Calculations on SiGe4C3 (space group I-42m, No. 121) with HSE06 yield a calculated band gap of 1.1 eV.